gaseous GaMe2I, name: iododimethylgallium by binary-encounter-Bethe (BEB) theory on G0W0 levels//ωB97X-D3(BJ) (remark: this method missed its lab check) → peak total electron-impact ionization cross section 15.2 Å²
(-111) surface of monoclinic HfO$_{2}$, originally clean, then dosed with 0.8 HF per nm², recoil ejection of F from the surface, kick along the outward normal to the F atom, which has 2 F-Hf bonds to the surface and lies 0.81 Å below the highest atom, 1.31 nm² cell at 0 K, one trajectory after a recoil of 8.47 eV by r²SCAN molecular dynamics (remark: the fragment may still share charge with the slab where its flight was stopped) → force pulling the F back (at 54.76 fs) 0.56 eV/Å
amorphous GeSe2, one N2 molecule, at one cell's lowest site, centred 3.61 Å from the nearest atom of the undisturbed glass, closest contact N to Se 3.53 Å by PBE0-D3(BJ) on r²SCAN+rVV10 geometries (remark: not checked against measurements; a learned potential made the glass) → solution energy (from the free gas, negative if bound) -0.27 eV
MgZnO2 (Pmc21) with Sn on 6.25% of the Mg sites (1.3×10²¹ cm⁻³), ordered alloy, periodic array of neutral dopants, at the undoped r2SCAN lattice, no spin-orbit coupling by HSE06 on r²SCAN geometries (remark: not checked against measurements) → calculated mean energy of the second-lowest impurity band in the gap (above the valence band edge) 1.98 eV, calculated bottom of the second-lowest impurity band in the gap (above the valence band edge) 1.81 eV, calculated top of the second-lowest impurity band in the gap (above the valence band edge) 2.02 eV, filling of the second-lowest impurity band in the gap 100 %, share on Sn of the second-lowest impurity band in the gap 34 %, share on Sn's neighbors of the second-lowest impurity band in the gap 51 %
otherwise uncovered (110) surface of InAs, reaction C2H5* → C2H5(g) (desorption of a radical) at a surface In atom, a neighbouring As bears nothing, 1.57 nm² cell by HSE06-D3(BJ)//r²SCAN+rVV10 (remark: not checked against measurements) → desorption energy 0.94 eV
an N vacancy with added Cl near the interface of SiO2 on the polar faces of GaN, 1.3 Å into the GaN from interface 1, the Ga face, (0001), of GaN against SiO2 by HISS (remark: one site in one model; the defect moves or rebonds away from this site; not checked against measurements) → binding energy (positive if bound) relative to a free Cl atom (charge +1 before and after) 2.08 eV
substitutional Ti at the Al site of the Σ5 (210)[001] symmetric tilt grain boundary in CsCl-type RuAl, substituting for Al 3.6 Å from the boundary plane, one solute atom per 1.19 nm² by r²SCAN (remark: not checked against measurements) → segregation energy from a substitutional site in bulk RuAl (negative if bound) 0.15 eV
amorphous GaZnO_x (Ga/Zn = 2/1), Ga atom (neighbours O at 1.88, 1.89 and 1.98 Å; H at 1.55 Å; nearest metal Ga at 3.02 Å; 1.55 Å from the defect) at interstitial H (charge -1; as H on metal; nearest metals Ga at 1.6 Å, Ga at 3.3 Å, Ga at 3.4 Å, Ga at 3.5 Å and Ga at 3.5 Å) by HSE06 on r²SCAN geometries (remark: such values missed their lab check; a learned potential made the glass; usually not the lowest form at this charge; the sign means little, as η is near 1) → quadrupole coupling C_Q of ⁷¹Ga 36.6 MHz, field-gradient asymmetry η 0.91
amorphous 3:2:1 indium-gallium-zinc oxide, O atom (neighbours Ga at 1.85 Å (which has 5 O), In at 2.11 Å (6 O), In at 2.20 Å (6 O)), defect-free, quenched sample 7, 1 eV broadening, energy scale calibrated to ZnO's measured peak by r²SCAN with half a core hole (remark: such values missed their lab check; a learned potential made the glass) → onset of the O K-edge absorption (where the cross-section reaches 0.25 Mb) 531.23 eV, centroid of the O K-edge absorption (over 528 to 548 eV) 538.83 eV, peak energy of the O K-edge absorption (1st of 3 peaks) 534.1 eV, peak energy of the O K-edge absorption (2nd of 3 peaks) 535.5 eV, peak energy of the O K-edge absorption (3rd of 3 peaks) 538.2 eV
a-InGaZnO$_{4}$ obtained at a quenching rate of 3 K ps⁻¹, O atom (of those within 4 Å) whose 1s level changes most at an O vacancy holding one H (charge -1; with two electrons trapped on metals) by r²SCAN ΔSCF (remark: not checked against measurements; a learned potential made the glass; without the cell's charged background, about 0.2 eV higher per unit of positive charge; some sites may ionize in a larger cell; some sites include a lasting rearrangement of the glass; most sites are probably less stable than at charge +1) → core-level O 1s binding-energy shift (relative to its element's mean in the defect-free film, mean over 29 sites) -0.39 eV, core-level O 1s binding-energy shift (relative to its element's mean in the defect-free film, lowest of 29 sites) -1.16 eV, core-level O 1s binding-energy shift (relative to its element's mean in the defect-free film, highest of 29 sites) 0.44 eV, core-level O 1s binding-energy shift (relative to its element's mean in the defect-free film, mean over the 3 sites where it's bonded to 2 Ga and 1 Zn) -0.28 eV, core-level O 1s binding-energy shift (relative to its element's mean in the defect-free film, mean over the 3 sites where it's bonded to 1 Ga and 2 Zn) -0.57 eV, core-level O 1s binding-energy shift (relative to its element's mean in the defect-free film, mean over the 4 sites where it's bonded to 1 In and 2 Ga) -0.34 eV
N on As's site with added H near the interface of Al2O3 on As-terminated In0.5Ga0.5As(001), 3.8 Å into the In0.5Ga0.5As from interface 1, the upper As-terminated (001) face of In0.5Ga0.5As against Al2O3 by r²SCAN (remark: one site in one model; one charge is only metastable; the same calculation in HSE06 missed its lab check) → transition level above valence band of In0.5Ga0.5As (+1/0) 0.45 eV
quartz (SiO$_{2}$) in P3$_{2}$21, Ge$_{Si}$–Cu$_{i}$ complex, in its lowest form at each charge by HSE06 (remark: energies and stresses disagree on it; not checked against measurements) → relaxation volume (charge +2, Fermi level at the valence band top) 1.3 Å³, relaxation volume (charge +2, Fermi level at the conduction band bottom) 34.9 Å³
C_Ga centre near the interface of Al$_{2}$O$_{3}$-capped GaN(0001), 1.3 Å into the GaN from interface 1, the Ga face, (0001), of GaN against Al2O3 by TASK (remark: one site in one model; one charge is only metastable; the same calculation in HSE06 missed its lab check) → transition level above valence band of GaN (0/-1) 3.28 eV
solid Pd(C12H28NP2Te2)2 (C12H28NP2Te2 has SMILES CC(C)P(=[Te])(N=P([Te-])(C(C)C)C(C)C)C(C)C), molecular crystal, space group P-1, 1 formula unit per primitive cell by PBE0-D4//rev-vdW-DF2 (remark: the same calculation in rev-vdW-DF2 missed its lab check on differences between like compounds) → sublimation enthalpy at 298 K 202.1 kJ/mol
clean (10-10)-oriented AlN surface, Hf atom (bonded to 3 N and H, and to 2 N of the surface) of adsorbed HfCp(NMe2)3 (with a ligand detached from its metal), coverage 0.59 per nm² by r²SCAN+rVV10 (remark: partly dissociated, with a bond stretched by over 18%; at best metastable, as a reacted form is lower) → shortest bond length Hf-N 2.05 Å, longest bond length Hf-N 2.27 Å, bond length Hf-H 2.34 Å, shortest bond length Hf-N (to the surface) 2.18 Å, longest bond length Hf-N (to the surface) 2.37 Å, height above the adsorbate-free surface's top heavy atom 1.8 Å
Al$_{2}$SiO$_{5}$ (amorphous), reaction Si-O + H2 → Si-H + H-O of one molecule with one Si-O bond, at one 1.64 Å bond picked as typical, with the attacked Si bonded to 4 O, and the leaving O to 1 Si and 2 Al at angles of 128° and 132° to the bond, at the transition state by r²SCAN+rVV10 (remark: a learned potential made the glass; other bonds change too) → Bader charge of the attacked Si 3.17 e, Bader charge of the leaving O -1.53 e, Bader charge of the molecule's attacking H -0.59 e, Bader charge of the transferred H 0.50 e
amorphous InZnO_x (In/Zn = 5/1), O atom (neighbours Zn at 2.00 Å (which has 4 O), In at 2.10 Å (6 O), In at 2.12 Å (5 O); 3.22 Å from the defect) at an O vacancy holding one H (charge +1; as H on metal; the missing O was bonded to 3 In and 1 Zn; nearest metals In at 2.1 Å, In at 2.2 Å, In at 2.6 Å, Zn at 3.3 Å and In at 3.4 Å) by HSE06 ΔSCF on r²SCAN geometries (remark: not checked against measurements; a learned potential made the glass; without the cell's charged background, about 0.2 eV higher per unit of positive charge) → core-level O 1s binding-energy shift (relative to its element's mean in the defect-free film) 0.00 eV
Ir (fcc) sigma-3 (111)[1-10] symmetric tilt grain boundary containing Mo, one solute atom per 0.77 nm² by r²SCAN (remark: not checked against measurements) → free-surface segregation energy from a substitutional site in bulk Ir (negative if bound) (solute at its most stable site on either fracture surface) -0.34 eV
near-interface Si dangling bond with three C back-bonds at SiO$_{2}$ on both polar faces of 4H-SiC, in model 3, 0.6 Å into the 4H-SiC from interface 1, the Si face, (0001), of 4H-SiC against SiO2, total charge 0, reaction: Si• + HF → Si-F + H by HISS (remark: one path at one site in one model; not checked against measurements) → reaction energy from separated reactants to separated products -0.65 eV
Ru(0001) (clean), band of the antisymmetric deformation of CH3 bonded to Si (the lower in wavenumber of 2 such; one mode per cell) at the reacting site after the step SiMe3* → SiMe2* + Me* (earlier: SiMe3(NMe2) dissociates at its bond to NMe2), 1.0 nm² cell by rev-vdW-DF2 (remark: such values missed their lab check in r2SCAN+rVV10; the product may have lower forms) → harmonic wavenumber 1308 cm-1
InAlP2 in P-4m2, Nb on In's site by DD-RSH-CAM → distance from the Nb atom to its nearest neighbour, P (charge -1) 2.47 Å, displacement of the Nb atom from the lattice site (charge -1) 0.02 Å
gas-phase dissociative electron attachment e⁻ + MnCp(C2Me2)(CO) → MnCp(CO)⁻ + MeC≡CMe, C2Me2: 2-butyne by PBE0-D3(BJ)//ωB97X-D3(BJ) (remark: not checked against measurements; a ground state's spin is unsure) → thermochemical threshold energy at 0 K 0.43 eV
gaseous BCl2(OMe), name: dichloro(methoxy)borane by binary-encounter-Bethe (BEB) theory on G0W0 levels//ωB97X-D3(BJ) (remark: not checked against measurements) → total electron-impact ionization cross section at 12 eV 0.0361 Å², total electron-impact ionization cross section at 15 eV 1.24 Å², total electron-impact ionization cross section at 20 eV 4.01 Å², total electron-impact ionization cross section at 30 eV 8.20 Å², total electron-impact ionization cross section at 50 eV 11.8 Å², total electron-impact ionization cross section at 70 eV 12.6 Å²
GaP (F-43m) with S replacing 3.12% of the P atoms (7.7×10²⁰ cm⁻³), periodic array of neutral dopants, at the undoped r2SCAN lattice, site symmetry -43m by r²SCAN (remark: not checked against measurements) → mean nearest-neighbor distance of S 2.449 Å, displacement of S from the lattice site 0.00 Å, mean nearest-neighbor distance of the replaced atom in the undoped host 2.361 Å